{"formula": "gas-phase dissociative electron attachment e⁻ + InH2(NEt2) → InH2 + NEt2⁻", "xc": "r2SCAN-D4//ωB97X-D3(BJ)", "remark": "not checked against measurements", "E_th (thermochemical, 0 K) [eV]": 1.81}
{"formula": "the gas-phase ion-pair formation e⁻ + WF4(NH2) → WF3(NH2)⁺ + F⁻ + e⁻", "xc": "PBE0-D3(BJ)//ωB97X-D3(BJ)", "remark": "not checked against measurements", "E_th (thermochemical, 0 K) [eV]": 9.69}
{"formula": "gas-phase dissociative ionization e⁻ + GaEt → Ga⁺ + C2H5 + 2 e⁻", "xc": "CCSD(T)//ωB97X-D3(BJ)", "remark": "not checked against measurements", "E_th (thermochemical, 0 K) [eV]": 8.41}
{"formula": "dissociative ionization of gaseous MoO₂Cl(OH) by electron impact to give MoO₂Cl + OH⁺ + 2 e⁻", "xc": "PBE0-D3(BJ)//ωB97X-D3(BJ)", "remark": "not checked against measurements", "E_th (thermochemical, 0 K) [eV]": 17.47}
{"formula": "the gas-phase dissociative electron attachment e⁻ + SiH3(NiPr2) → SiH3 + NiPr2⁻", "xc": "r2SCAN-D4//ωB97X-D3(BJ)", "remark": "not checked against measurements", "E_th (thermochemical, 0 K) [eV]": 2.71}
{"formula": "CF₃⁻ formation from As(CF₃)₃ by gas-phase DEA with loss of neutral As(CF₃)₂", "xc": "PBE0-D3(BJ)//ωB97X-D3(BJ)", "remark": "not checked against measurements", "E_th (thermochemical, 0 K) [eV]": 0.97}
{"formula": "the gas-phase dissociative electron attachment e⁻ + AsHBr → AsBr + H⁻", "xc": "CCSD(T)//ωB97X-D3(BJ)", "remark": "not checked against measurements", "E_th (thermochemical, 0 K) [eV]": 2.00}
{"formula": "gas-phase dissociative ionization e⁻ + Pt(CO)2(SMe2) → Pt(CO)2 + Me2S⁺ + 2 e⁻", "xc": "PBE0-D3(BJ)//ωB97X-D3(BJ)", "remark": "not checked against measurements", "E_th (thermochemical, 0 K) [eV]": 9.28}
{"formula": "the gas-phase dissociative electron attachment e⁻ + MoCl4Br → MoCl3Br⁻ + Cl", "xc": "ωB97M-V//ωB97X-D3(BJ)", "remark": "not checked against measurements; far from the other functionals", "E_th (thermochemical, 0 K) [eV]": -1.27}
{"formula": "reaction H₂NO(g) + e⁻ → NH₂(g) + O⁻(g)", "xc": "CCSD(T)//ωB97X-D3(BJ)", "remark": "not checked against measurements", "E_th (thermochemical, 0 K) [eV]": 2.30}
{"formula": "gas-phase ion-pair formation e⁻ + BCl(NMe2) → BCl⁻ + NMe2⁺ + e⁻", "xc": "B2GP-PLYP-D3(BJ)//ωB97X-D3(BJ)", "remark": "not checked against measurements; a ground state's spin is unsure; the ion is taken intact, though it has a lower isomer", "E_th (thermochemical, 0 K) [eV]": 12.66}
{"formula": "the gas-phase dissociative electron attachment e⁻ + AsOF → AsO + F⁻", "xc": "PBE0-D3(BJ)//ωB97X-D3(BJ)", "remark": "not checked against measurements", "E_th (thermochemical, 0 K) [eV]": 1.51}
{"formula": "RuH₂F + F⁺ + 2e⁻ channel in the electron ionization of gas-phase RuH₂F₂", "xc": "r2SCAN-D4//ωB97X-D3(BJ)", "remark": "not checked against measurements; a species has a lower, rearranged form", "E_th (thermochemical, 0 K) [eV]": 22.63}
{"formula": "gas-phase dissociative electron attachment e⁻ + WF5(NHtBu) → WF4(NHtBu)⁻ + F", "xc": "ωB97M-V//ωB97X-D3(BJ)", "remark": "not checked against measurements", "E_th (thermochemical, 0 K) [eV]": 2.68}
{"formula": "dissociative ionization of gaseous W(CO)(NO) by electron impact to give W(CO) + NO⁺ + 2 e⁻", "xc": "CCSD(T)//ωB97X-D3(BJ)", "remark": "not checked against measurements; some of this molecule's thresholds have a large triples correction; spin-contaminated; a ground state's spin is unsure", "E_th (thermochemical, 0 K) [eV]": 12.76}
{"formula": "gas-phase dissociative electron attachment e⁻ + BEtCl → BCl + C2H5⁻", "xc": "CCSD(T)//ωB97X-D3(BJ)", "remark": "not checked against measurements", "E_th (thermochemical, 0 K) [eV]": 2.70}
{"formula": "gas-phase ion-pair formation e⁻ + Mo(NtBu)Me → MoMe⁻ + NtBu⁺ (rearranged) + e⁻", "xc": "B2GP-PLYP-D3(BJ)//ωB97X-D3(BJ)", "remark": "not checked against measurements; spin-contaminated", "E_th (thermochemical, 0 K) [eV]": 10.01}
{"formula": "the gas-phase ion-pair formation e⁻ + BH(NHMe)2 → BH(NHMe)⁻ + NHMe⁺ (rearranged) + e⁻", "xc": "r2SCAN-D4//ωB97X-D3(BJ)", "remark": "not checked against measurements", "E_th (thermochemical, 0 K) [eV]": 11.28}
{"formula": "reaction NiOF(g) + e⁻ → NiO(g) + F⁻(g)", "xc": "PBE0-D3(BJ)//ωB97X-D3(BJ)", "remark": "not checked against measurements; the double hybrid and the other functionals disagree", "E_th (thermochemical, 0 K) [eV]": 1.32}
{"formula": "polar dissociation of an isolated TiCl(NH₂)₃ molecule to TiCl(NH₂)₂⁺ and NH₂⁻ by electron impact", "xc": "ωB97M-V//ωB97X-D3(BJ)", "remark": "not checked against measurements", "E_th (thermochemical, 0 K) [eV]": 10.12}
{"formula": "dissociative electron capture by gaseous GeH₂(OH)₂ to give GeH(OH)₂⁻ and atomic hydrogen", "xc": "PBE0-D3(BJ)//ωB97X-D3(BJ)", "remark": "not checked against measurements", "E_th (thermochemical, 0 K) [eV]": 1.53}
{"formula": "reaction SbBr₂(NH₂)(g) + e⁻ → SbBr(NH₂)(g) + Br⁻(g)", "xc": "ωB97M-V//ωB97X-D3(BJ)", "remark": "not checked against measurements", "E_th (thermochemical, 0 K) [eV]": -0.44}
{"formula": "gas-phase dissociative electron attachment e⁻ + tBuNHNH2 → (CH3)3CNNH2⁻ + H", "case": "parent molecule: tert-butylhydrazine", "xc": "PBE0-D3(BJ)//ωB97X-D3(BJ)", "remark": "not checked against measurements", "E_th (thermochemical, 0 K) [eV]": 3.34}
{"formula": "reaction RuH₂Cl₂(g) + e⁻ → RuH₂Cl(g) + Cl⁻(g)", "xc": "ωB97M-V//ωB97X-D3(BJ)", "remark": "not checked against measurements; a species has a lower, rearranged form", "E_th (thermochemical, 0 K) [eV]": 0.03}